Ca2Nb2O7 (Fd-3m) by HSE06 -> optical dielectric constant 4.66, refractive index 2.16, n_max − n_min 0.000, optical reflectivity at photon energies below E_g 0.135, high-frequency polarizability α_∞ 18.6 Å³ per formula unit [expt.: Ca2Nb2O7 (P21): refractive index = 2.17 (single crystal, greatest principal value)]
Mn5SiB2 (I4/mcm) by r²SCAN -> ZPE-induced relative change in equilibrium volume 0.87 % of volume, equilibrium volume at 300 K 10.28 Å³/atom, ρ(300 K) 6.55 g/cc, static bulk modulus B_0 158 GPa, bulk modulus of elasticity at 0 K 149 GPa, bulk modulus of elasticity at 300 K 142 GPa
GaAl2(PO4)3 (C2), electrons by HSE06 + SOC -> 900 K Seebeck coefficient when doped to 1e+18 carriers per cubic centimeter -564 μV/K, 900 K Seebeck coefficient when doped to 1e+19 carriers per cubic centimeter -367 μV/K, 900 K Seebeck coefficient when doped to 1e+20 carriers per cubic centimeter -180 μV/K
tetragonal scheelite LuNbO4, holes by r2SCAN + SOC -> 900 K Seebeck coefficient when doped to 1e+18 carriers per cubic centimeter 869 μV/K, 900 K Seebeck coefficient when doped to 1e+19 carriers per cubic centimeter 671 μV/K, 900 K Seebeck coefficient when doped to 1e+20 carriers per cubic centimeter 473 μV/K, 900 K Seebeck coefficient when doped to 1e+21 carriers per cubic centimeter 276 μV/K